First-principles data

formula & space group & theory & remark & result \\
\hline
ZnMnVN3 & C222_1, orthorhombic & DFT-r2SCAN & - & maximum atomic magnetic moment μ_max 3.54 μ_B; magnetic polarization J 0.00 T; magnetic energy difference ΔE = E_other − E_FM (lowest-energy other order) -201.1 meV per magnetic atom \\
NbCoC & P4/nmm & DFT-r2SCAN & - & maximum atomic magnetic moment μ_max 1.85 μ_B; magnetic polarization J 0.00 T; absolute value of the spin polarization at E_F 0.00 %; magnetic energy difference ΔE = E_other − E_FM (lowest-energy other order) -5 meV per magnetic atom \\
CsTlCrGeBr6 & F-43m, cubic & r²SCAN+rVV10 & the magnetic order is undecided & maximum atomic magnetic moment μ_max 3.56 μ_B; magnetic polarization J 0.15 T; absolute value of the spin polarization at E_F 100 %; magnetic energy difference ΔE = E_other − E_FM (lowest-energy other order) 3.8 meV per magnetic atom \\
NaBiMgIrO6 & R3, rhombohedral & DFT-HSE06 & - & maximum atomic magnetic moment μ_max 1.14 μ_B; magnetic polarization J 0.00 T; magnetic energy difference ΔE = E_other − E_FM (lowest-energy other order) -51.5 meV per magnetic atom \\
Co2GaTaS6 & R3m, rhombohedral & r²SCAN+rVV10 & the magnetic order is undecided & maximum atomic magnetic moment μ_max 1.90 μ_B; magnetic polarization J 0.06 T; absolute value of the spin polarization at E_F 61 %; magnetic energy difference ΔE = E_other − E_FM (lowest-energy other order) 0.0 meV per magnetic atom \\
Tl3Cu8Co2S8 & I4/mmm, tetragonal & DFT-r2SCAN & - & maximum atomic magnetic moment μ_max 1.99 μ_B; magnetic polarization J 0.00 T; absolute value of the spin polarization at E_F 0.00 %; magnetic energy difference ΔE = E_other − E_FM (lowest-energy other order) -31 meV per magnetic atom \\
CuAlSn2O6 & Pc & r²SCAN+rVV10 & - & maximum atomic magnetic moment μ_max 0.07 μ_B; magnetic polarization J 0.01 T; absolute value of the spin polarization at E_F 60 % \\
Mn3RuGaSb5 & R3m, rhombohedral & r²SCAN+rVV10 & the magnetic order is undecided & maximum atomic magnetic moment μ_max 4.16 μ_B; magnetic polarization J 0.00 T; absolute value of the spin polarization at E_F 0.00 %; magnetic energy difference ΔE = E_other − E_FM (lowest-energy other order) -19 meV per magnetic atom \\
YNbF6 & P6_3/mmc, hexagonal & DFT-r2SCAN & the magnetic order is undecided & maximum atomic magnetic moment μ_max 0.46 μ_B; magnetic polarization J 0.07 T; magnetic energy difference ΔE = E_other − E_FM (lowest-energy other order) -1 meV per magnetic atom \\
Cu2OsSbO6 & R-3, rhombohedral & r²SCAN+U & - & maximum atomic magnetic moment μ_max 1.23 μ_B; magnetic polarization J 0.00 T; magnetic energy difference ΔE = E_other − E_FM (lowest-energy other order) -26 meV per magnetic atom \\
CaLaCoRuO6 & P2_1, monoclinic & r²SCAN+U & - & maximum atomic magnetic moment μ_max 2.55 μ_B; magnetic polarization J 0.00 T; magnetic energy difference ΔE = E_other − E_FM (lowest-energy other order) -41 meV per magnetic atom \\
LiCrTc2O6 & R3, rhombohedral & r²SCAN+U & - & maximum atomic magnetic moment μ_max 2.38 μ_B; magnetic polarization J 0.34 T; magnetic energy difference ΔE = E_other − E_FM (lowest-energy other order) -159 meV per magnetic atom \\
Ni2Ga2O5 & P222_1, orthorhombic & r²SCAN+U & the magnetic order is undecided & maximum atomic magnetic moment μ_max 1.70 μ_B; magnetic polarization J 0.07 T; magnetic energy difference ΔE = E_other − E_FM (lowest-energy other order) -43 meV per magnetic atom \\
HfTi3O5 & Cm, monoclinic & r²SCAN+U & - & maximum atomic magnetic moment μ_max 1.15 μ_B; magnetic polarization J 0.00 T \\
FeIrO3 & P6_3/mmc, hexagonal & DFT-r2SCAN & - & maximum atomic magnetic moment μ_max 3.52 μ_B; magnetic polarization J 0.00 T; magnetic energy difference ΔE = E_other − E_FM (lowest-energy other order) -259 meV per magnetic atom \\
FeInIrS5 & C2/m & r²SCAN+rVV10 & - & maximum atomic magnetic moment μ_max 3.37 μ_B; magnetic polarization J 0.00 T; absolute value of the spin polarization at E_F 0.00 %; magnetic energy difference ΔE = E_other − E_FM (lowest-energy other order) -279 meV per magnetic atom \\
YFeSi & Pnma, orthorhombic & DFT-r2SCAN & - & maximum atomic magnetic moment μ_max 2.63 μ_B; magnetic polarization J 0.00 T; absolute value of the spin polarization at E_F 0.00 % \\
Y2VO5 & P2_12_12_1, orthorhombic & r²SCAN+U & the magnetic order is undecided & maximum atomic magnetic moment μ_max 0.76 μ_B; magnetic polarization J 0.11 T; magnetic energy difference ΔE = E_other − E_FM (lowest-energy other order) 0.0 meV per magnetic atom \\
Cu4MgO5 & C2/c, monoclinic & r²SCANh & - & maximum atomic magnetic moment μ_max 0.68 μ_B; magnetic polarization J 0.00 T; magnetic energy difference ΔE = E_other − E_FM (lowest-energy other order) -49 meV per magnetic atom \\
WSeF2 & Cmme, orthorhombic & r²SCAN+U+rVV10 & - & maximum atomic magnetic moment μ_max 0.53 μ_B; magnetic polarization J 0.00 T; magnetic energy difference ΔE = E_other − E_FM (lowest-energy other order) -60 meV per magnetic atom \\
Mn6Pd7Al5 & P-62m, hexagonal & DFT-r2SCAN & - & maximum atomic magnetic moment μ_max 3.96 μ_B; magnetic polarization J 0.00 T; absolute value of the spin polarization at E_F 0.00 %; magnetic energy difference ΔE = E_other − E_FM (lowest-energy other order) -17.5 meV per magnetic atom \\
MnV5N3H & Cm, monoclinic & DFT-r2SCAN & - & maximum atomic magnetic moment μ_max 2.93 μ_B; magnetic polarization J 0.00 T; absolute value of the spin polarization at E_F 0.00 %; magnetic energy difference ΔE = E_other − E_FM (lowest-energy other order) -17.7 meV per magnetic atom \\
Cu2RuO5 & Cmmm & DFT-r2SCAN & - & maximum atomic magnetic moment μ_max 1.07 μ_B; magnetic polarization J 0.00 T; absolute value of the spin polarization at E_F 0.00 %; magnetic energy difference ΔE = E_other − E_FM (lowest-energy other order) -55 meV per magnetic atom \\
CrSn2O6 & Pmn2_1, orthorhombic & r²SCAN+U+rVV10 & the magnetic order is undecided & maximum atomic magnetic moment μ_max 2.01 μ_B; magnetic polarization J 0.23 T; absolute value of the spin polarization at E_F 100 %; magnetic energy difference ΔE = E_other − E_FM (lowest-energy other order) 0.0 meV per magnetic atom \\
Al5Ta2V3O14N2 & P1 & DFT-HSE06 & the magnetic order is undecided & maximum atomic magnetic moment μ_max 1.49 μ_B; magnetic polarization J 0.09 T; magnetic energy difference ΔE = E_other − E_FM (lowest-energy other order) -2 meV per magnetic atom \\
LiVN & F-43m, cubic & DFT-r2SCAN & the magnetic order is undecided & maximum atomic magnetic moment μ_max 1.50 μ_B; magnetic polarization J 0.79 T; absolute value of the spin polarization at E_F 18 %; magnetic energy difference ΔE = E_other − E_FM (lowest-energy other order) 1 meV per magnetic atom \\
Cu5FeIn6O13 & P-6m2, hexagonal & r²SCAN+U & - & maximum atomic magnetic moment μ_max 3.82 μ_B; magnetic polarization J 0.00 T; magnetic energy difference ΔE = E_other − E_FM (lowest-energy other order) -201 meV per magnetic atom \\
Sr2La4Al5OsO18 & P-3 & DFT-HSE06 & - & maximum atomic magnetic moment μ_max 1.37 μ_B; magnetic polarization J 0.00 T; magnetic energy difference ΔE = E_other − E_FM (lowest-energy other order) -27 meV per magnetic atom \\
Ta2Ni8Cu2Zn5Al3 & P4/mmm & DFT-r2SCAN & the magnetic order is undecided & maximum atomic magnetic moment μ_max 0.10 μ_B; magnetic polarization J 0.02 T; absolute value of the spin polarization at E_F 0.00 %; magnetic energy difference ΔE = E_other − E_FM (lowest-energy other order) 1 meV per magnetic atom \\
BaAcTiS4 & P4/nmm, tetragonal & DFT-HSE06 & - & maximum atomic magnetic moment μ_max 0.76 μ_B; magnetic polarization J 0.00 T; magnetic energy difference ΔE = E_other − E_FM (lowest-energy other order) -31 meV per magnetic atom \\
Sc2Fe3Ru & P6_3/mmc, hexagonal & DFT-r2SCAN & - & maximum atomic magnetic moment μ_max 2.65 μ_B; magnetic polarization J 0.80 T; absolute value of the spin polarization at E_F 18 %; magnetic energy difference ΔE = E_other − E_FM (lowest-energy other order) 36 meV per magnetic atom \\
MgFe7V4O16 & P2/m, monoclinic & DFT-r2SCAN & - & maximum atomic magnetic moment μ_max 3.70 μ_B; magnetic polarization J 0.23 T; absolute value of the spin polarization at E_F 23 %; magnetic energy difference ΔE = E_other − E_FM (lowest-energy other order) -229 meV per magnetic atom \\